| formula | system | functional | remark | result |
|---|---|---|---|---|
| acac* + H₂O* → Hacac* + OH* on Cu(111) | Hacac: acetylacetone (enol), acac: acetylacetonate | harmonic transition-state theory on r2SCAN+rVV10//rev-vdW-DF2 | the same calculation in rev-vdW-DF2 missed its lab check on barriers | log10 of the reverse rate constant in s⁻¹ at 300 °C, per site at unit coverages 11.9 |
| reaction SiHCl₃* → SiHCl₂* + Cl* on Si-terminated CoSi₂(111) precovered with 0.7 iPr-dad per nm² | 1.49 nm² cell, iPr-dad: 1,4-diisopropyl-1,4-diazabutadiene | harmonic transition-state theory on RPBE//rev-vdW-DF2 | - | log10 of the reverse rate constant in s⁻¹ at 300 °C, per site at unit coverages -2.3; common logarithm of the reaction probability per surface collision from the gas phase at 300 °C, layer blocking not included -15.4 |
| reaction CO* → C* + O* on Al/Co-terminated CoAl(110) precovered with 6.6 O per nm² | surface cell area 0.91 nm² | harmonic transition-state theory on RPBE//rev-vdW-DF2 | - | log10 of the reverse rate constant in s⁻¹ at 300 °C, per site at unit coverages 0.2 |
| H₂* → 2H* step on Ru(10-15) precovered with 2,4-dimethylpentadienyl (dmpd) at 1.8 per nm² | 1.69 nm² cell, dmpd: 2,4-dimethylpentadienyl | harmonic transition-state theory on rev-vdW-DF2 | this method missed its lab check on clean surfaces' barriers | log10 of the reverse rate constant in s⁻¹ at 300 °C, per site at unit coverages 6.9 |
| reaction Pt(CH3)3(Cp)* → Pt(CH3)2(Cp)* + CH3* on Pt(111) | - | harmonic transition-state theory on r2SCAN+rVV10//rev-vdW-DF2 | the same calculation in rev-vdW-DF2 missed its lab check on barriers; an adsorbate's ring lies on the surface, and has nearly left its metal | log10 of the reverse rate constant in s⁻¹ at 300 °C, per site at unit coverages -17.8 |
| the reaction SiH4* → SiH3* + H* on Ru/Si-terminated CsCl-type RuSi(110) precovered with 8.2 Cl per nm² | 0.97 nm² cell | harmonic transition-state theory on RPBE//rev-vdW-DF2 | the surface itself rearranges; the layer rearranges into a lower form than its reference; the layer has a lower arrangement that the search missed; the layer rearranges into a higher form than its reference, and a lower one may exist; the search may have missed a lower arrangement of the layer | log10 of the reverse rate constant in s⁻¹ at 300 °C, per site at unit coverages 10.7 |
| the reaction HCHO* → HCO* + H* on Rh(111) precovered with 11.9 F per nm² | 1.01 nm² cell | harmonic transition-state theory on RPBE//rev-vdW-DF2 | an adsorbed state may be short-lived; the barrier may be too high, as the path starts above the reactants' lowest state; only an estimate, as no saddle converged | log10 of the reverse rate constant in s⁻¹ at 300 °C, per site at unit coverages 12.3 |
| Si₃H₈* dissociation to SiH₃SiHSiH₃* + H* on the (112) face of Si-terminated tetragonal MoSi₂ carrying 2.4 (CH₃)₃CN per nm² | surface cell area 1.65 nm² | harmonic transition-state theory on r2SCAN+rVV10//rev-vdW-DF2 | the same calculation in rev-vdW-DF2 missed its lab check on clean surfaces' barriers; the layer rearranges into a higher form than its reference, and a lower one may exist; the barrier may be too low, as DFT didn't follow the whole path | log10 of the reverse rate constant in s⁻¹ at 300 °C, per site at unit coverages -3.3 |
| bond cleavage in CH₃OH* to yield CH₃O* and H* on Ir(111) with an acetylacetonate adlayer of 1.9 ligands nm⁻² | 1.61 nm² cell, acac: acetylacetonate | harmonic transition-state theory on RPBE//rev-vdW-DF2 | the barrier may be too high, as the path starts above the reactants' lowest state | log10 of the reverse rate constant in s⁻¹ at 300 °C, per site at unit coverages 9.5 |
| SiH₂Cl₂* dissociation to SiHCl₂* + H* on the (112) face of Si-terminated tetragonal WSi₂ carrying 4.8 CH₃ per nm² | surface cell area 1.24 nm² | harmonic transition-state theory on r2SCAN+rVV10//rev-vdW-DF2 | the same calculation in rev-vdW-DF2 missed its lab check on clean surfaces' barriers; the surface itself rearranges; the layer rearranges into a higher form than its reference, and a lower one may exist; the saddle is mainly another motion than the bond's breaking | log10 of the reverse rate constant in s⁻¹ at 300 °C, per site at unit coverages 0.0 |
| Si₃H₈* dissociation to SiH₃SiH₂SiH₂* and H* on the Co/Si-terminated CoSi(100) surface at a preadsorbed CO coverage of 3.4 nm⁻² | surface cell area 1.17 nm² | harmonic transition-state theory on RPBE//rev-vdW-DF2 | an adsorbate has partly split | log10 of the reverse rate constant in s⁻¹ at 300 °C, per site at unit coverages 8.5 |
| reaction Co(Cp)* → Co(cyclo[CCHCHCHCH])* + H* on Co(0001) | - | harmonic transition-state theory on RPBE//rev-vdW-DF2 | an adsorbate's ring lies on the surface, and has nearly left its metal | log10 of the reverse rate constant in s⁻¹ at 300 °C, per site at unit coverages 7.5 |
| SiBr₂Cl₂* scission to SiBr₂Cl* + Cl* on Si-terminated ZrSi₂ (021) (axis convention c < a < b) | - | harmonic transition-state theory on RPBE//rev-vdW-DF2 | DFT didn't follow the whole path | log10 of the reverse rate constant in s⁻¹ at 300 °C, per site at unit coverages -2.8; log₁₀ of the surface reaction probability per collision from the gas phase at 300 °C -12.4 |
| dissociation of adsorbed SiH₃Cl into SiH₃* and Cl* on Si-terminated NbSi₂(10-12) bearing 7.8 CH₃O per nm² | surface cell area 1.53 nm² | harmonic transition-state theory on optB88-vdW//rev-vdW-DF2 | the same calculation in rev-vdW-DF2 missed its lab check on clean surfaces' barriers; the surface itself rearranges; the layer rearranges into a higher form than its reference, and a lower one may exist; the saddle has no imaginary mode on a rigid slab; the barrier may be too low, as DFT didn't follow the whole path | log10 of the reverse rate constant in s⁻¹ at 300 °C, per site at unit coverages -0.1 |
| reaction AlH(CH3)2* → AlH(CH3)* + CH3* on Al/Ni-terminated NiAl(110) precovered with 3.0 (EtCp) per nm² | surface cell area 1.64 nm² | harmonic transition-state theory on r2SCAN+rVV10//rev-vdW-DF2 | the same calculation in rev-vdW-DF2 missed its lab check on clean surfaces' barriers; an adsorbed state may be short-lived; the saddle has no imaginary mode on a rigid slab | log10 of the reverse rate constant in s⁻¹ at 300 °C, per site at unit coverages 9.6 |
| H₂O₂* dissociation to OOH* + H* on N(CH₃)₂/Mo(110) with 4.5 N(CH₃)₂ species/nm² | surface cell area 1.12 nm² | harmonic transition-state theory on RPBE//rev-vdW-DF2 | the path may rise further; only an estimate, as no saddle converged; further bonds break past the saddle | log10 of the reverse rate constant in s⁻¹ at 300 °C, per site at unit coverages 12.8; common logarithm of the reaction probability per surface collision from the gas phase at 300 °C, layer blocking not included -7.5 |